Simulation summary

With one-shot HSE06 on r2SCAN+rVV10 orbitals and geometries, we obtain for a t-Hf₀.₅Zr₀.₅O₂ (100) slab in vacuum (P42/nmc, 4 cation layers) (indexed with a = 3.6 Å, b = 3.6 Å, c = 5.2 Å, alternating Hf/Zr layers, no adsorbates) (remark: not checked against measurements; the film left that phase as it relaxed, and what it became depends on the search; the k-mesh can miss a band edge) an ionisation energy (mean of both faces) of 6.86 eV, an electron affinity (mean of both faces) of 1.65 eV and a computed band gap (counting any surface states) of 5.21 eV.
With one-shot HSE06 on r2SCAN+rVV10 orbitals and geometries, we obtain for an unsupported (101) nanosheet comprising 8 cationic layers of orthorhombic Pca21-HfO₂ (polarization along c, HCl adsorbed on both sides, 1 per side per 36 Å² surface cell) (remark: this method missed its lab check; it may have no barrier to the lower form; sensitive to the arrangement of H; only metastable; the k-mesh can miss a band edge) an ionisation energy (from the bulk band edge, polarization's positive face) of 7.79 eV and an ionisation energy (from the bulk band edge, polarization's negative face) of 10.10 eV.
Calculations on an unsupported (101) nanosheet comprising 8 cationic layers of orthorhombic Pca21-ZrO₂ (polar along c, 1×2 lateral cell, O²⁻ excess on the positive face and equal deficit on the negative face, each 1 per 74 Å²) with r2SCAN+rVV10 (remark: the same calculation in HSE06 missed its lab check; the k-mesh can miss a band edge) yield an ionisation energy (from the bulk band edge, polarization's positive face) of 6.83 eV and an ionisation energy (from the bulk band edge, polarization's negative face) of 6.43 eV.